Computed values

Task: estimate the DFT (PBEsol) result for Fe4Co3 in #146 (P = 10 GPa).
Answer: net spin moment 0.37 μB/atom

Task: estimate the PBE+U result for Nd2NiO4 in #139 (P = 9 GPa) (remark: not the ground state).
Answer: net spin moment 0.96 μB/atom

Task: estimate the DFT (r2SCAN) result for beta-NiMn.
Answer: net spin moment 2.38 μB/atom

Task: estimate the DFT (PBE) result for Co4Ti4Sn7 in #139.
Answer: net spin moment 0.00 μB/atom

Q: What does LAK give for Sr2RuHfO6 in P4/mmm (at 8 GPa)?
A: The net spin moment is 0.20 μB/atom.

Q: What does DFT-LDA give for MnFe2Ni9 in #65 (P = 9 GPa)?
A: The net spin moment is 1.14 μB/atom.

Task: estimate the PBE+U result for Rb3PdMnO4 in Cmcm.
Answer: net spin moment 0.00 μB/atom

Task: estimate the DFT-LDA result for Cr2AlTaSe6 in #146.
Answer: net spin moment 0.43 μB/atom

Task: estimate the DFT (r2SCAN) result for HfWTi2O8 in Imm2 (-2.4% uniaxial strain along [010], other dimensions held).
Answer: net spin moment 0.17 μB/atom

Task: estimate the WC result for MnFe7 in #65 ((010)-plane biaxial strain: +1%, cell clamped out of plane).
Answer: net spin moment 2.01 μB/atom

Q: What does DFT (PBEsol) give for RuRhCo2 in #123 (remark: doubtful)?
A: The net spin moment is 0.61 μB/atom.

Q: What does DFT (PBE) give for MoFe2Al in I4/mmm?
A: The net spin moment is 0.00 μB/atom.

Q: What does DFT (PBE) give for RuCrCN in R3m (at 5 GPa)?
A: The net spin moment is 0.34 μB/atom.

Task: estimate the DFT (PBEsol) result for Sr2CdReO6 in #225.
Answer: net spin moment 0.10 μB/atom

Task: estimate the DFT (r2SCAN) result for FeSe in P63mc (remark: not the ground state).
Answer: net spin moment 1.98 μB/atom

Task: estimate the DFT-LDA result for Nb2WVS8 in #156.
Answer: net spin moment 0.04 μB/atom

Task: estimate the DFT (PBEsol) result for Fe3Au3O8 in R32.
Answer: net spin moment 0.58 μB/atom

Q: What does DFT (PBE) give for Be4TaCr in #194?
A: The net spin moment is 0.00 μB/atom.

Task: estimate the DFT (PBE) result for Mg5Cu2O7 in I4/mmm.
Answer: net spin moment 0.12 μB/atom

Task: estimate the DFT (PBEsol) result for La2ScFeO6 in R-3.
Answer: net spin moment 0.10 μB/atom

Task: estimate the DFT (r2SCAN) result for HfVO4 in #14.
Answer: net spin moment 0.17 μB/atom

Q: What does DFT (PBE) give for CoAg in #99?
A: The net spin moment is 0.81 μB/atom.

Task: estimate the r2SCAN+rVV10 result for CoAl2 in #164 (P = 4 GPa).
Answer: net spin moment 0.26 μB/atom

Q: What does hybrid DFT (HSE06) give for MnTe2 in #205?
A: The net spin moment is 0.34 μB/atom.

Q: What does r2SCAN+rVV10 give for SbVS4 in P-6m2 (on the lattice of SbNbS4)?
A: The net spin moment is 0.18 μB/atom.

Task: estimate the PBE+U result for Ca4MnV3O13 in #160.
Answer: net spin moment 0.19 μB/atom

Q: What does LDA+U give for K2MgCrF6 in #139 (P = 10 GPa)?
A: The net spin moment is 0.40 μB/atom.

Q: What does PBE+U give for RbFeGeO4 in #62?
A: The net spin moment is 0.00 μB/atom.

Task: estimate the DFT (PBEsol) result for MoCr3O8 in #10 (-1.6% [001] uniaxial strain).
Answer: net spin moment 0.59 μB/atom

Task: estimate the PW91 result for NiPd in #166.
Answer: net spin moment 0.50 μB/atom

Task: estimate the vdW-DF-cx result for TaCoIr in Imma (remark: doubtful: the smearing may have much effect on the result).
Answer: net spin moment 0.03 μB/atom

Task: estimate the optB88-vdW result for Fe5Cu4Pt in #123.
Answer: net spin moment 1.34 μB/atom